When the gas-phase dissociation PbCl2⁺ → PbCl + Cl⁺ is calculated with ωB97M-V//ωB97X-D3(BJ) (remark: not checked against measurements), the E_diss at 0 K is 6.36 eV. When the gas-phase dissociation SiH2(C2H4)⁺ → SiH(C2H4) + H⁺ is calculated with ωB97M-V//ωB97X-D3(BJ) (remark: not checked against measurements), the E_diss at 0 K is 8.99 eV. We ran ωB97M-V//ωB97X-D3(BJ) on the gas-phase dissociation HfCl3(NMe2)⁻ → HfCl2(NMe2) + Cl⁻ (remark: not checked against measurements) and found that its E_diss at 0 K is 2.33 eV. When the reaction TiOI⁺(g) → TiO⁺(g) + I(g) is calculated with ωB97M-V//ωB97X-D3(BJ) (remark: not checked against measurements; unsure, as CCSD(T) disagrees), the E_diss at 0 K is 1.93 eV. When the gas-phase dissociation Sn(tBu)⁻ → Sn + tBu⁻ is calculated with ωB97M-V//ωB97X-D3(BJ) (remark: not checked against measurements; an atom's spin-orbit lowering may be too small), the E_diss at 0 K is 2.90 eV. We ran ωB97M-V//ωB97X-D3(BJ) on the gas-phase dissociation MoO2Cl2(NHMe2)⁺ (in loosely held pieces) → MoOCl2(NHMe2)⁺ + O (remark: not checked against measurements) and found that its E_diss at 0 K is 4.01 eV. We ran ωB97M-V//ωB97X-D3(BJ) on the gas-phase dissociation Zn(OH)(dmap)⁻ → Zn(OH)⁻ + dmap (dmap: 1-dimethylamino-2-propoxo) (remark: not checked against measurements; the ion is at best metastable; a dipole-bound anion wouldn't show in this basis) and found that its E_diss at 0 K is 2.49 eV. When the Ge(SH)2⁺ + SH dissociation channel of isolated Ge(SH)3⁺ is calculated with ωB97M-V//ωB97X-D3(BJ) (remark: not checked against measurements), the E_diss at 0 K is 3.25 eV. When the gas-phase dissociation RuMeF3⁺ (rearranged) → RuF3 + CH3⁺ is calculated with ωB97M-V//ωB97X-D3(BJ) (remark: not checked against measurements; a ground state's spin is unsure; spin-contaminated; lacks the spin-orbit correction), the E_diss at 0 K is 2.06 eV. When the gas-phase dissociation Ru(EtCp)Et(CO)⁺ → RuEt(CO) + EtCp⁺ is calculated with ωB97M-V//ωB97X-D3(BJ) (remark: not checked against measurements; a ground state's spin is unsure), the E_diss at 0 K is 5.14 eV. When the gas-phase dissociation InMe(SiMe3)⁺ → In(SiMe3)⁺ + CH3 is calculated with ωB97M-V//ωB97X-D3(BJ) (remark: not checked against measurements), the E_diss at 0 K is 2.44 eV. We ran ωB97M-V//ωB97X-D3(BJ) on the CHCl⁻ + H dissociation channel of isolated CH2Cl⁻ (remark: not checked against measurements) and found that its E_diss at 0 K is 3.79 eV. When the gas-phase dissociation AlMe(SiH3)⁺ → Al(SiH3)⁺ + CH3 is calculated with ωB97M-V//ωB97X-D3(BJ) (remark: not checked against measurements), the E_diss at 0 K is 3.25 eV. We ran ωB97M-V//ωB97X-D3(BJ) on the gas-phase dissociation LaCl3(SMe2)⁺ → LaCl2(SMe2) + Cl⁺ (remark: not checked against measurements) and found that its E_diss at 0 K is 9.75 eV. When the Co(CO)3⁺ + SiCl3 dissociation channel of isolated Co(SiCl3)(CO)3⁺ is calculated with ωB97M-V//ωB97X-D3(BJ) (remark: not checked against measurements; the double hybrid and the other functionals disagree), the E_diss at 0 K is 1.79 eV. When the gas-phase dissociation LaCp⁻ → La⁻ + Cp is calculated with ωB97M-V//ωB97X-D3(BJ) (remark: not checked against measurements; an atom's spin-orbit lowering may be too small), the E_diss at 0 K is 4.43 eV.